Computed values

| compound | space group | system | functional | remark | surface energy per unit area [J/m^2] |
|---|---|---|---|---|---|
| Ta$_{2}$Ni$_{2}$Mg$_{2}$O$_{9}$ (0001) | P3c1 | - | r²SCAN+U | - | 1.24 |
| Pt11Ge6 | P-4m2 | (001) surface | r²SCAN | - | 0.92 |
| VO$_{5}$As (101) | Cc | - | r²SCAN | - | 0.68 |
| C15 Co$_{2}$Nb (331) | - | - | r²SCAN | - | 2.79 |
| Rh$_{2}$W$_{3}$SiC (110) | Fd$\bar{3}$m | - | r²SCAN | - | 2.60 |
| Re5B2P | I4/mcm | (001) surface | r²SCAN | - | 2.84 |
| SbSBr | Pnma | (100) surface | r²SCAN+rVV10 | - | 0.23 |
| Pd3Pb3Bi4 | I422 | (101) surface | r²SCAN+rVV10 | - | 0.69 |
| Zr$_{6}$Hf$_{2}$N (11$\bar{2}$1) | P$\bar{3}$m1 | - | r²SCAN | - | 1.91 |
| Cr$_{4}$Fe$_{2}$O$_{15}$ (110) | P1 | - | r²SCAN+U+rVV10 | perhaps lowered by a distortion | 0.42 |
| CuTa2O6 | Immm | (100) surface | r²SCAN+U | may be polar | 1.25 |
| AlOsFeTa (111) | F$\bar{4}$3m | no spin | r²SCAN | may be polar | 3.55 |
| K$_{3}$Nb$_{3}$O$_{12}$B$_{2}$ (001) | Pmc2$_{1}$ | - | r²SCAN | may be polar | 1.42 |
| NbNaO$_{3}$ (01$\bar{1}$5) | R3c | - | GGA-PBEsol | - | 0.97 |
| defect chalcopyrite Al$_{2}$CdSe$_{4}$ (102) | - | - | r²SCAN+rVV10 | - | 0.71 |
| BaTm2O4 | P-6 | (11-21) surface | r²SCAN | - | 1.13 |
| Ti3Os2SnO | Fd-3m | (331) surface | r²SCAN | - | 1.80 |
| Ti$_{2}$Sc$_{3}$Ge$_{3}$ (011) | Pnma | - | r²SCAN | - | 1.26 |
| Ca$_{3}$V$_{12}$O$_{32}$B (10$\bar{1}$) | P1 | - | r²SCAN | may be polar | 0.55 |
| SiSe (010) | Cmc2$_{1}$ | - | r²SCAN+rVV10 | - | 0.14 |
| AlCoGeO$_{5}$ (10$\bar{1}$) | Cc | no spin | r²SCAN | may be polar | 1.65 |
| V$_{2}$AlYbO$_{8}$ (10$\bar{1}$) | C2/m | - | r²SCAN | - | 0.65 |
| CoNi6N | R-3 | (02-21) surface | r²SCAN | - | 2.09 |
| Ta$_{2}$Hf$_{3}$Si$_{3}$N (21$\bar{3}$0) | P6$_{3}$/mcm | - | r²SCAN | - | 2.43 |